{"compound": "aluminum(111) coating on molybdenum dioxide (100)", "method": "r²SCAN+rVV10", "equilibrium interface separation d_eq [Å]": 1.34}
{"compound": "osmium(0001) coating on lanthanum oxide (0001)", "method": "r²SCAN+rVV10", "equilibrium interface separation d_eq [Å]": 2.21}
{"compound": "vanadium(110) coating on polar orthorhombic hafnia-type hafnium oxide (110)", "method": "r²SCAN+rVV10", "equilibrium interface separation d_eq [Å]": 1.24}
{"compound": "Ag(001) on Si2N2O(110) (sinoite structure)", "method": "r²SCAN+rVV10", "equilibrium interface separation d_eq [Å]": 1.96}
{"compound": "molybdenum(110) coating on calcium fluoride (110)", "method": "r²SCAN+rVV10", "equilibrium interface separation d_eq [Å]": 2.35}
{"compound": "indium(101) coating on calcium titanate (100)", "method": "r²SCAN+rVV10", "equilibrium interface separation d_eq [Å]": 2.37}
{"compound": "cadmium(0001) coating on rutile-type titanium dioxide (101)", "method": "r²SCAN+rVV10", "equilibrium interface separation d_eq [Å]": 2.32}
{"compound": "Pd(001) on Si-ended Ti3SiC2(0001) (312 MAX structure)", "method": "r²SCAN+rVV10", "equilibrium interface separation d_eq [Å]": 1.54}
{"compound": "silver(001) coating on β-silicon nitride-type silicon nitride (0001)", "method": "r²SCAN+rVV10", "equilibrium interface separation d_eq [Å]": 1.88}
{"compound": "calcium(111) coating on potassium tantalate (110)", "method": "r²SCAN+rVV10", "equilibrium interface separation d_eq [Å]": 1.01}
{"compound": "Co(0001) on Ca-ended CaTiO3(010) (orthorhombic perovskite structure)", "method": "r²SCAN+rVV10", "equilibrium interface separation d_eq [Å]": 2.27}
{"compound": "platinum(001) coating on tellurium dioxide (100)", "method": "r²SCAN+rVV10", "equilibrium interface separation d_eq [Å]": 1.95}
{"compound": "platinum(111) coating on C54-type titanium disilicide (010)", "method": "r²SCAN+rVV10", "equilibrium interface separation d_eq [Å]": 1.70}
{"compound": "aluminum(111) coating on β-gallia-type alumina(100)", "method": "r²SCAN+rVV10", "equilibrium interface separation d_eq [Å]": 2.84}
{"compound": "CuZn(110) coating on titanium carbide (110)", "method": "r²SCAN+rVV10", "equilibrium interface separation d_eq [Å]": 1.86}
{"compound": "aluminum(111) coating on aluminum fluoride (10−10)", "method": "r²SCAN+rVV10", "equilibrium interface separation d_eq [Å]": 2.78}
{"compound": "iridium(111) coating on Ca-terminated calcium zirconate (010)", "method": "r²SCAN+rVV10", "equilibrium interface separation d_eq [Å]": 2.28}
{"compound": "titanium(0001) coating on Sr-terminated strontium hafnate (010)", "method": "r²SCAN+rVV10", "equilibrium interface separation d_eq [Å]": 2.48}
{"compound": "gold(001) coating on disilicon dinitride oxide (010)", "method": "r²SCAN+rVV10", "equilibrium interface separation d_eq [Å]": 1.94}
{"compound": "rhodium(111) coating on Al-terminated titanium aluminum carbide 312 (0001)", "method": "r²SCAN+rVV10", "equilibrium interface separation d_eq [Å]": 1.90}
{"compound": "molybdenum(110) coating on dinickel boride (101)", "method": "r²SCAN+rVV10", "equilibrium interface separation d_eq [Å]": 1.79}
{"compound": "ruthenium aluminide (110) coating on dimolybdenum nitride (101)", "method": "r²SCAN+rVV10", "remark": "the interface didn't stay intact", "equilibrium interface separation d_eq [Å]": 1.46}
{"compound": "nickel(001) coating on hafnium germanate (112)", "method": "r²SCAN+rVV10", "equilibrium interface separation d_eq [Å]": 1.48}
{"compound": "CuZn(110) coating on zirconium silicate (100)", "method": "r²SCAN+rVV10", "equilibrium interface separation d_eq [Å]": 1.97}
{"compound": "antimony(0001) coating on potassium tantalate (110)", "method": "r²SCAN+rVV10", "equilibrium interface separation d_eq [Å]": 2.49}
{"compound": "platinum(111) coating on B-terminated magnesium diboride (0001)", "method": "r²SCAN+rVV10", "equilibrium interface separation d_eq [Å]": 1.93}
{"compound": "indium(101) coating on sodium fluoride (110)", "method": "r²SCAN+rVV10", "equilibrium interface separation d_eq [Å]": 2.76}
{"compound": "scandium(0001) coating on Mg-terminated potassium magnesium fluoride (001)", "method": "r²SCAN+rVV10", "equilibrium interface separation d_eq [Å]": 2.36}
{"compound": "osmium(0001) coating on lithium phosphate (110)", "method": "r²SCAN+rVV10", "equilibrium interface separation d_eq [Å]": 2.30}
{"compound": "palladium(111) coating on palladium monosilicide (011)", "method": "r²SCAN+rVV10", "equilibrium interface separation d_eq [Å]": 1.66}
{"compound": "Ta(110) on BaO-ended BaTiO3(001) (cubic perovskite structure)", "method": "r²SCAN+rVV10", "remark": "the interface didn't stay intact", "equilibrium interface separation d_eq [Å]": 2.24}
{"compound": "indium(101) coating on strontium hafnate (001)", "method": "r²SCAN+rVV10", "equilibrium interface separation d_eq [Å]": 2.35}